DFT results

HgZnSeTe (Pmn21), (010) surface, 8.7 Å film by HSE06 => calculated E_gap 1.69 eV
BPd6Y2(0001) slab (R-3m), slab thickness = 4.6 Å by PBEsol => calculated E_gap 0.00 eV
Sc2Te3(10-11) slab (R-3c), slab thickness = 8.9 Å by HISS => calculated E_gap 1.93 eV
RbNa5As2 (Immm), (010) surface, 8.9 Å film by sX-LDA => calculated E_gap 0.36 eV
AlHO5Te (C2/c) by SCAN+rVV10 => calculated E_gap 1.97 eV
Hf2N4NbZr (P-6m2) by MGGAC => calculated E_gap 0.00 eV
MnCo3 (R-3m) by r2SCAN => calculated E_gap 0.00 eV
Cl6HgMnRb2(100) slab (Fm-3m), slab thickness = 10.8 Å by HISS (remark: not the ground state) => calculated E_gap 2.46 eV
Al7Co2Fe2(010) slab (C2/m), slab thickness = 3.7 Å by HSE06 => calculated E_gap 0.00 eV
NbVB (I4/mmm), (001) surface, 13.0 Å film by HSE06 => calculated E_gap 0.00 eV
In3ScZr3, (0001) film, approximately 12 Å thick, indexed in the ordered unit cell, with Al on the outermost In sites by HSE06 => calculated E_gap 0.00 eV
AsCuGeS(11-20) slab (R3m), slab thickness = 7.6 Å by HSE06 => calculated E_gap 1.07 eV